crystal & case & theory & remark & mean energy of the Sb p level in the valence band (above the valence band edge) [eV] & bottom of the Sb p level in the valence band (above the valence band edge) [eV] & top of the Sb p level in the valence band (above the valence band edge) [eV] & filling of the Sb p level in the valence band [%] & share on Sb of the Sb p level in the valence band [%] \\
\hline
zinc-blende SiC (3C, F-43m) with 3.12% Sb substitution on the C sublattice (1.5×10²¹ dopants/cm³) & periodic array of neutral dopants, at the undoped r2SCAN lattice, no spin-orbit coupling & TASK on r2SCAN geometries & not checked against measurements & -0.36 & -0.82 & -0.03 & 100 & 30 \\
zinc-blende SiC (3C, F-43m) with 6.25% Sb substitution on the C sublattice (3.0×10²¹ dopants/cm³) & periodic array of neutral dopants, at the undoped r2SCAN lattice, no spin-orbit coupling & r²SCAN & not checked against measurements & -0.60 & -1.14 & -0.09 & 100 & 35 \\